Simulation summary

With DFT-HSE06, we obtain for the MgZn2-type CaCd₂(101̄0) surface (film 5.1 angstroms in thickness) (remark: doubtful) a DOS within ~0.2 eV of E_F of 0.595 states/eV per atom. Calculations on the Hf₂PdCu₂(100) surface (P4/mbm, #127) (film 6.8 angstroms in thickness) with DFT-r2SCAN yield a DOS within ~0.2 eV of E_F of 0.835 states/eV per atom. With rMS-RPBEl, we obtain for VRu3Si2 (P4/mmm) a DOS within ~0.2 eV of E_F of 0.428 states/eV per atom and a spin polarization around the Fermi energy of 24.89 %. With DFT-r2SCAN, we obtain for the NpOs₂Si₂(100) surface (I4/mmm, #139) (film 6.2 angstroms in thickness) (remark: doubtful: the cell isn't fully relaxed) a DOS within ~0.2 eV of E_F of 0.785 states/eV per atom, a spin polarization around the Fermi energy of 27.55 % and a maximum local spin moment of 3.779 μB.